Calculated properties

Formula, Space group, System, Theory, Result
CuV3O8, C2/m, -, DFT-LDA, mean density of states in a window of roughly ±0.4 eV centred on EF 0.569 states/eV per atom; highest spin moment of any atom 0.000 μB
La2Co2NiPt, Imm2, -, GAM, mean density of states in a window of roughly ±0.4 eV centred on EF 1.011 states/eV per atom; spin polarization P close to the Fermi level -43.25 %; highest spin moment of any atom 1.557 μB
Ti2Nb2WRu3, P4mm, P4mm order with 33% unlike pairs, HSE06 hybrid DFT, mean density of states in a window of roughly ±0.4 eV centred on EF 0.351 states/eV per atom
Pd12AuSn3, P4/mmm, -1% uniaxial strain along [001], DFT (PBEsol), mean density of states in a window of roughly ±0.4 eV centred on EF 0.721 states/eV per atom; strain-induced change in total energy 0.466 meV/atom; longitudinal stress in uniaxial tension (+) or compression (−) -0.893 GPa
YSiGe, P6/mmm, -, r2SCAN+SOC, mean density of states in a window of roughly ±0.4 eV centred on EF 0.504 states/eV per atom
Pd₁₀Au₂In₃Bi, Pmmm, -, r2SCAN meta-GGA, mean density of states in a window of roughly ±0.4 eV centred on EF 0.306 states/eV per atom
Ta₃WO₈, I4/mmm, -, HSE06 hybrid DFT, mean density of states in a window of roughly ±0.4 eV centred on EF 0.631 states/eV per atom
AlMo, R3̄m, -, r2SCAN+SOC, mean density of states in a window of roughly ±0.4 eV centred on EF 0.613 states/eV per atom; relative energy vs. the C2/m polymorph 151.7 meV/atom
NbPd6Cu, Amm2, +3% biaxial strain in the (010) plane, HSE06 hybrid DFT, "mean density of states in a window of roughly ±0.4 eV centred on EF 0.459 states/eV per atom; strain-induced change in total energy 23.88 meV/atom; average in-plane normal stress (+ tensile, − compressive) 8.221 GPa"
AgMnTiS₄, Imma, (001) plane strained biaxially by -3%, r2SCAN meta-GGA, "mean density of states in a window of roughly ±0.4 eV centred on EF 0.181 states/eV per atom; highest spin moment of any atom 3.774 μB; strain-induced change in total energy 8.517 meV/atom; average in-plane normal stress (+ tensile, − compressive) -2.458 GPa"
Ta₄Co₇Ag, R3̄m, -2% [11̄00] uniaxial strain, r2SCAN meta-GGA, mean density of states in a window of roughly ±0.4 eV centred on EF 1.037 states/eV per atom; spin polarization P close to the Fermi level -1.54 %; highest spin moment of any atom 1.655 μB; strain-induced change in total energy 3.601 meV/atom; longitudinal stress in uniaxial tension (+) or compression (−) -4.609 GPa
InB₇P₆As₂, P3m1, (0001) plane strained biaxially by -0.8%, rev-vdW-DF2, "mean density of states in a window of roughly ±0.4 eV centred on EF 0.112 states/eV per atom; strain-induced change in total energy 1.998 meV/atom; average in-plane normal stress (+ tensile, − compressive) -2.848 GPa"
TaNb2MoS8, P-6m2, +4.5% uniaxial strain along [1-100], r2SCAN+D3(BJ), mean density of states in a window of roughly ±0.4 eV centred on EF 0.509 states/eV per atom; strain-induced change in total energy 19.50 meV/atom; longitudinal stress in uniaxial tension (+) or compression (−) 7.384 GPa
Pt₃Ni₂CuAl₆, Cmmm, (001) plane strained biaxially by -2.25%, DFT (PBEsol), "mean density of states in a window of roughly ±0.4 eV centred on EF 0.367 states/eV per atom; strain-induced change in total energy 2.610 meV/atom; average in-plane normal stress (+ tensile, − compressive) -1.554 GPa"
Pd₉NiAg₂, P4/mmm, (001) plane strained biaxially by -1%, PBEsol+SOC, mean density of states in a window of roughly ±0.4 eV centred on EF 1.258 states/eV per atom; largest orbital moment magnitude on any atom 0.096 μB
MnCo₈Pt₂Pd, Amm2, -, HSE06 hybrid DFT, mean density of states in a window of roughly ±0.4 eV centred on EF 0.248 states/eV per atom; spin polarization P close to the Fermi level -31.88 %; highest spin moment of any atom 4.104 μB
Co₆HfTaTiSi₆, Fmm2, pressure: 15 GPa, HSE06 hybrid DFT, mean density of states in a window of roughly ±0.4 eV centred on EF 0.292 states/eV per atom
AuLi2, I41/amd, -, DFT-LDA, mean density of states in a window of roughly ±0.4 eV centred on EF 0.328 states/eV per atom
TaVIr₂, I4/mmm, -, DFT (PBEsol), mean density of states in a window of roughly ±0.4 eV centred on EF 0.963 states/eV per atom
VSn₄S₆Se₄, P3m1, -, HSE06+D3(BJ), mean density of states in a window of roughly ±0.4 eV centred on EF 0.113 states/eV per atom; spin polarization P close to the Fermi level 61.42 %; highest spin moment of any atom 1.669 μB
BaMg₂LaFe, P4/mmm, "ordered, space group P4/mmm", SCAN+rVV10, mean density of states in a window of roughly ±0.4 eV centred on EF 0.810 states/eV per atom
Ni₇Zn₃, C2/m, treated as non-magnetic, optB86b-vdW, mean density of states in a window of roughly ±0.4 eV centred on EF 1.163 states/eV per atom
CrZr₂NbN₄, I4̄m2, AFM stacking of FM (110) layers, DFT (PBEsol), mean density of states in a window of roughly ±0.4 eV centred on EF 0.516 states/eV per atom; highest spin moment of any atom 2.472 μB; total energy with respect to the ferromagnetically initialized calculation 185.4 meV per Cr atom
La₆Sn₃O₂, I4/mmm, -, TASK, mean density of states in a window of roughly ±0.4 eV centred on EF 0.397 states/eV per atom